Computed values

| Formula | Space group | Functional | Result |
|---|---|---|---|
| BaGa2InRu | P4/mmm | r²SCAN | electrons per atom (filled shells, In 5p) 2.1; band centre from the Fermi level (filled shells, In 5p) -2.73 eV; electrons per atom (filled shells, Ga 4s) 1.3; band centre from the Fermi level (filled shells, Ga 4s) -6.37 eV; electrons per atom (filled shells, Ga 4p) 2.1; band centre from the Fermi level (filled shells, Ga 4p) -2.80 eV |
| Co3Mg3Si8 | F-43m | r²SCAN | electrons per atom (filled shells, Co 3d) 8.1; band centre from the Fermi level (filled shells, Co 3d) -1.96 eV; electrons per atom (filled shells, Si 3p) 3.0; band centre from the Fermi level (filled shells, Si 3p) -3.96 eV |